First-principles data

r2SCAN on r2SCAN+rVV10 geometries run on fluorinated wurtzite ZnO(101̄0) with 11.9 F per nm², reacted NF3 (split into NO (with O from the slab, with no bond to the surface) and 3 × F (on Zn)), adsorbate coverage of 0.75 per nm² (remark: the surface is metastable, as it has a lower form; other products may be lower) finished: shift of the vacuum level by the adsorbate (relative to the adsorbate-free surface) = -1.10 eV
r2SCAN on r2SCAN+rVV10 geometries run on surface-hydroxylated m-ZrO₂(1̄11) (4.5 OH_br/nm²), adsorbed product of the step O-Zr(C5H5)(NMe2)2* → O-Zr(C5H5)(NMeCH2)* + HNMe2 (earlier: ZrCp(NMe2)3 binds at O-H and loses NMe2 as HNMe2), adsorbate coverage of 0.75 per nm² (remark: the product may have lower forms) finished: shift of the vacuum level by the adsorbate (relative to the adsorbate-free surface) = 0.01 eV
r2SCAN on r2SCAN+rVV10 geometries run on fluorinated monoclinic HfO2(-111), with 18.3 F per nm², intact adsorbed BF3, coverage 0.76 per nm² (remark: the surface is metastable, as it has a lower form; a bond of the surface opens) finished: shift of the vacuum level by the adsorbate (relative to the adsorbate-free surface) = 0.46 eV
r2SCAN on r2SCAN+rVV10 geometries run on AlN(0001) slab with three F adatoms per four first-layer Al atoms, reacted SiMe3Cl (split into C3H9Si (on F) and Cl (on Al)), adsorbate coverage of 1.00 per nm² (remark: the slab has an unscreened polarization field; other products may be lower) finished: shift of the vacuum level by the adsorbate (relative to the adsorbate-free surface) = -0.05 eV